Calculated properties

According to DFT (PBEsol), MgPb2Br5Cl (space group Cm) has a direction-averaged hole mass mh (harmonic mean) of 1.004 mₑ, a G_VRH of 8.57 GPa, a Hill-averaged Young's modulus of 21.96 GPa, a Poisson's ratio (Voigt–Reuss–Hill average) of 0.282 and a polycrystalline P-wave velocity of 2.302 km/s.
At the DFT (PBEsol) level, CdFr2H4 (space group I4/mmm) shows a direction-averaged hole mass mh (harmonic mean) of 0.970 mₑ, a G_VRH of 10.53 GPa, a Hill-averaged Young's modulus of 26.01 GPa, a second-order elastic constant C11 of 33.00 GPa and a second-order elastic constant C12 of 12.51 GPa.
At the DFT (PBEsol) level, ordered BeCdS0.5Te1.5 (space group P-4m2) shows a direction-averaged hole mass mh (harmonic mean) of 0.241 mₑ, a G_VRH of 20.99 GPa, a Hill-averaged Young's modulus of 55.83 GPa, a second-order elastic constant C11 of 86.46 GPa and a second-order elastic constant C12 of 29.82 GPa.
At the DFT (PBEsol) level, ordered Mg0.2Zn0.8Se (space group R3m) shows a direction-averaged hole mass mh (harmonic mean) of 0.273 mₑ.
At the DFT (PBEsol) level, Na4Ag2Br5Cl (space group Cmmm) shows a direction-averaged hole mass mh (harmonic mean) of 0.793 mₑ, a G_VRH of 11.91 GPa, a Hill-averaged Young's modulus of 31.30 GPa, a largest normal-mode wavenumber at the simulation cell's Brillouin-zone center of 199.9 1/cm, a Na2AgCl3–Na2AgBr3 mixing energy (I4/mmm endmembers as reference) of 10.90 meV/atom and a Poisson's ratio (Voigt–Reuss–Hill average) of 0.314.
According to DFT (r2SCAN), Cu2LaO2ScTe2 (space group P4mm) (remark: doubtful) has a direction-averaged hole mass mh (harmonic mean) of 0.436 mₑ.
According to hybrid DFT (HSE06), AgAlSe8Tl4 (space group P-42m) (remark: doubtful) has a direction-averaged hole mass mh (harmonic mean) of 0.328 mₑ.
At the SG4 level, ordered CsNa1.5Li0.5As (space group Pm) (remark: doubtful: the gap is so narrow that the bands may be inverted) shows a direction-averaged hole mass mh (harmonic mean) of 0.925 mₑ.
According to DFT (r2SCAN), Br2ITl (space group P6_3/mmc) has a direction-averaged hole mass mh (harmonic mean) of 1.807 mₑ.
At the DFT (PBEsol) level, MgN6 (space group Fddd) (remark: doubtful) shows a direction-averaged hole mass mh (harmonic mean) of 3.657 mₑ.
According to LDA (VWN), Fr2TlScCl6 (space group Fm-3m) has a direction-averaged hole mass mh (harmonic mean) of 0.703 mₑ.
At the DFT (r2SCAN) level, F6GaRh (space group R-3) (remark: doubtful) shows a direction-averaged hole mass mh (harmonic mean) of 5.623 mₑ.
According to DFT (r2SCAN), HgPbS3Te2Zn3 (space group Cm) has a direction-averaged hole mass mh (harmonic mean) of 0.369 mₑ.
According to DFT (r2SCAN), ClF2Li (space group C2/m) has a direction-averaged hole mass mh (harmonic mean) of 1.363 mₑ.
According to rev-vdW-DF2, Hf2O7Pb2Sr (space group I4/mmm) has a direction-averaged hole mass mh (harmonic mean) of 1.153 mₑ.
According to DFT (r2SCAN), AsLiSr (space group P6_3/mmc) has a direction-averaged hole mass mh (harmonic mean) of 0.285 mₑ.
According to DFT (r2SCAN), Cs2Ga2SeTe3 (space group C2) has a direction-averaged hole mass mh (harmonic mean) of 0.733 mₑ.
At the DFT (PBEsol) level, Sr2SF2 (space group P-3m1) (remark: doubtful) shows a direction-averaged hole mass mh (harmonic mean) of 1.460 mₑ.
At the vdW-DF3-opt2 level, Cd2Al2Se3Te2 (space group P-3m1) (remark: doubtful) shows a direction-averaged hole mass mh (harmonic mean) of 0.647 mₑ.
At the DFT (PBEsol) level, Mg3SSeTe (space group Cm) shows a direction-averaged hole mass mh (harmonic mean) of 0.677 mₑ, a G_VRH of 14.69 GPa, a Hill-averaged Young's modulus of 39.82 GPa, a Poisson's ratio (Voigt–Reuss–Hill average) of 0.356 and a polycrystalline P-wave velocity of 4.531 km/s.
According to r²SCAN+D3(BJ)-ATM, Ag2InLaO4 (space group P-3m1) (remark: doubtful) has a direction-averaged hole mass mh (harmonic mean) of 2.828 mₑ.
According to DFT (r2SCAN), CuLaMgP2 (space group P3m1) has a direction-averaged hole mass mh (harmonic mean) of 0.422 mₑ.
According to DFT (PBEsol), LiLuPtSn (space group F-43m) has a direction-averaged hole mass mh (harmonic mean) of 0.243 mₑ, a G_VRH of 60.24 GPa, a Hill-averaged Young's modulus of 152.9 GPa, a second-order elastic constant C11 of 158.3 GPa and a second-order elastic constant C12 of 86.60 GPa.
At the DFT (PBEsol) level, BeZn3SeTe3 (space group Pmm2) (remark: doubtful) shows a direction-averaged hole mass mh (harmonic mean) of 0.418 mₑ.
At the LAK level, BeGeN2 (space group I-42d) shows a direction-averaged hole mass mh (harmonic mean) of 0.546 mₑ.
At the DFT (PBEsol) level, KLiPdO2 (space group C2/m) (remark: doubtful) shows a direction-averaged hole mass mh (harmonic mean) of 2.268 mₑ.
According to vdW-DF2, BeTe2Zn (space group Pmn2_1) has a direction-averaged hole mass mh (harmonic mean) of 0.278 mₑ, a G_VRH of 26.14 GPa, a Hill-averaged Young's modulus of 64.91 GPa, a Poisson's ratio (Voigt–Reuss–Hill average) of 0.241 and a polycrystalline P-wave velocity of 3.956 km/s.
At the DFT (r2SCAN) level, CuLuS3Sn (space group P2_1/m) shows a direction-averaged hole mass mh (harmonic mean) of 0.729 mₑ.
At the r²SCAN+rVV10 level, CsCdZn3As3 (space group Pmm2) (remark: doubtful: the gap is so narrow that the bands may be inverted) shows a direction-averaged hole mass mh (harmonic mean) of 0.272 mₑ.
According to DFT (r2SCAN), ordered Rb1.5K0.5Po (space group P-4m2) (remark: doubtful) has a direction-averaged hole mass mh (harmonic mean) of 2.402 mₑ.
At the DFT (r2SCAN) level, HKO2Se (space group P2_1/m) (remark: doubtful) shows a direction-averaged hole mass mh (harmonic mean) of 2.700 mₑ.
According to DFT (PBEsol), ordered In0.4Al0.4Ga0.2P0.8As0.2 (space group Imm2) has a direction-averaged hole mass mh (harmonic mean) of 0.330 mₑ, a G_VRH of 39.39 GPa, a Hill-averaged Young's modulus of 100.6 GPa, a largest normal-mode wavenumber at the simulation cell's Brillouin-zone center of 432.1 1/cm, an In2Al3P4As–In2Ga3P4As mixing energy (Imm2 endmembers as reference) of -3.138 meV/atom and a Poisson's ratio (Voigt–Reuss–Hill average) of 0.277.